[PBEsol at r2SCAN's lattice] c-In2O3, substitutional Na on the In site, C2 geometry, q = 0: mean distance from Na to 6 O neighbours (for the defect's Na) = 2.253 Å, bond length O-O (at the defect) = 1.492 Å